Crystal & Symmetry & System & Functional & Remark & Top optical phonon [cm⁻¹] \\
\hline
BiMgNaO4 & I-4 & P = 20 GPa & optB88-vdW & without LO-TO splitting & 621 \\